crystal & space group & functional & result \\
\hline
tetragonal Ta-Nb-Co-Ni compound TaNbCo$_{5}$Ni & #123 & PBEsol+DMFT & largest persistent d-electron local moment in the paramagnet 0.237 Bohr magnetons; maximum equal-time d-shell moment 1.726 Bohr magnetons; quasiparticle mass enhancement 1.507 \\
Ta2W3Sn & Cmmm & PET-OMat-S (machine-learned potential) & bulk modulus B$_{0}$ 223 GPa \\